Computed values

Task: estimate the r²SCAN ΔSCF on r²SCAN+rVV10 geometries result for a surface Hf atom (bonded to 5 O and F, and to N of the adsorbate; 3.4 Å below the adsorbate-free surface's top heavy atom) beside intact adsorbed SiMe2(NMe2)2 on amorphous HfO2 with 6.7 F per nm² (coverage 0.84 per nm²) (remark: its lab check passed, but had no case like this; one small patch, and a learned potential made the glass; the surface is metastable, as it has a lower form; its calibration, in a metal, may not carry over; less sure for a transition metal in a compound).
Answer: core-level Hf 4f7/2 binding energy (from the vacuum level of the adsorbate-free surface, calibrated to one measured line) 22.33 eV